formula  system  method  remark  result
bare W(110)  ordered monolayer of the phosphonic acid C6H7O3P (R-PO(OH)2 → RPO3* + H2, R = phenyl), 3.54 molecules per nm², 1 per cell  r²SCAN+rVV10 on rev-vdW-DF2 geometries  not checked against measurements  reaction energy per molecule (from the uncoated surface and the gas, negative if favourable) -3.82 eV; work function of the uncoated surface 5.02 eV
adsorbate-free Cu(100) surface  ordered monolayer of the amine C8H19N (R-NH2 → RNH2*, R = octyl), 4.51 molecules per nm², 2 per cell  optB88-vdW on rev-vdW-DF2 geometries  not checked against measurements; not every molecule is bonded to the surface  reaction energy per molecule (from the uncoated surface and the gas, negative if favourable) -1.54 eV
bare monoclinic HfO2(-111)  ordered monolayer of the alcohol C12H26O (R-OH → RO* + H*, R = dodecyl, H* on a surface anion), 2.29 molecules per nm², 1 per cell  optB88-vdW on rev-vdW-DF2 geometries  not checked against measurements  reaction energy per molecule (from the uncoated surface and the gas, negative if favourable) -2.91 eV
bare (0001) surface of α-Al2O3  ordered monolayer of the carboxylic acid C11H5F17O2 (R-COOH → RCOO* + H*, R = 1H,1H,2H,2H-perfluorodecyl, H* on a surface anion), 2.56 molecules per nm², 1 per cell  BEEF-vdW on rev-vdW-DF2 geometries  not checked against measurements  reaction energy per molecule (from the uncoated surface and the gas, negative if favourable) -2.86 eV